Calculated properties

Compound  Space group  Case  Functional  Remark  Result
La6SbBi2As3  C2  -  vdW-DF2  -  average DOS within approximately ±0.4 eV of the Fermi level 0.193 states/eV per atom
Y2ScGa6  P6/mmm  (10-10)-oriented surface, 19.0 Å slab  r2SCAN  doubtful: it includes the strain energy of another functional's geometry  E_surf 1.16 J m⁻²
YScAgIn  F-43m  neutral In-on-Ag antisite, calculated in a cell of 32 atoms  r2SCAN  -  average DOS within approximately ±0.4 eV of the Fermi level 0.730 states/eV per atom
GaAlAsSb  Pmc21  (010)-oriented surface, 14.4 Å slab  BEEF-vdW  doubtful: it includes the strain energy of another functional's geometry  E_surf 0.45 J m⁻²
Al2B4N5P  R3  ultrathin sheet, number of layers: 2  rev-vdW-DF2  -  cleaving energy 0.50 J m⁻²
La2IrAu3Ga4  P-4m2  neutral missing Ga atom (site 1 of 3), vs. pure elements, 30 atoms/cell  PET-OMat-S (machine-learned potential)  -  E_form 1.19 eV
B1 magnesium monoxide  -  Mg-site Cr, 1 in every 27 substituted  HSE06  doubtful: it includes the strain energy of another functional's geometry  substitutional energy 2.40 eV
Ti3MoRh2  P-3m1  (10-10)-oriented surface, 7.5 Å slab  PBEsol  -  average DOS within approximately ±0.2 eV of the Fermi level 0.743 states/eV per atom